Calculations on the Ta(i) defect in Al3GaP4 (P-43m, cubic) (alloy with an ordered atomic arrangement) with HSE06 hybrid DFT yield a nearest-neighbor Ta-Ga distance (charge state +2) of 2.60 Å, a nearest-neighbor Ta-Ga distance (charge state +1) of 2.50 Å, a nearest-neighbor Ta-Ga distance (charge state 0) of 2.50 Å and a nearest-neighbor Ta-Ga distance (charge state -1) of 2.50 Å. Calculations on the Ta(i) defect in luzonite AlGa3As4 (P-43m, cubic) (alloy with an ordered atomic arrangement) with r2SCAN meta-GGA yield a nearest-neighbor Ta-Ga distance (charge state +2) of 2.65 Å, a nearest-neighbor Ta-Ga distance (charge state +1) of 2.58 Å, a nearest-neighbor Ta-Ga distance (charge state 0) of 2.57 Å and a nearest-neighbor Ta-Ga distance (charge state -1) of 2.54 Å.